DFT results

solid C15H39N4SbSi3 (SMILES C[Si](C)(C)[N]1CCN2CC[N]([Si](C)(C)C)[Sb]1[N]([Si](C)(C)C)CC2), molecular solid, R-3, 2 f.u. per primitive cell by rev-vdW-DF2 => density 1.404 g/cm³, lattice constant a 16.061 Å, lattice constant c 15.295 Å, lowest optical phonon frequency ω_opt(Γ) 37 cm-1
reaction H3PO4 + Zr(OH)3(OZrF(OH)2) ⟶ ZrF(OH)2(OP(O)(OH)2) + Zr(OH)4 (aqueous), pure water as a continuum only, non-dissociated solutes at 1 mol/L by ωB97M-V/SMD//B3LYP-D4 (remark: checked against only a few measurements) => Gibbs free energy change for the reaction at 25 °C -12.9 kJ/mol, Eel(products) − Eel(reactants) -7.0 kJ/mol
Ruddlesden-Popper Sr4Ti3O10 supercell (2 f.u.) in which Sn replaces 2 of the Ti atoms, lowest arrangement found, stress-free, space group Cmce by r2SCAN+rVV10 (remark: not checked against measurements; the Ruddlesden-Popper cell can't hold tilts that may lower it; functionals give different space groups) => O character of the VBM 0.98, normalized projection of the CBM onto Ti atoms 0.95
H_i defect in amorphous In-Si-Zn oxide, cation ratio In:Si:Zn = 3:1:2, charge +1, H bonded to an O whose In neighbours lie at 2.13, 2.16, 2.36 Å, next O at 2.4 Å from the H by r2SCAN (remark: a learned potential made the glass; this method's wavenumbers just missed their lab check) => O-H stretching vibration wavenumber without anharmonic correction 3704 cm-1, r(O–H) 0.969 angstrom, Bader atomic charge of H 0.58 e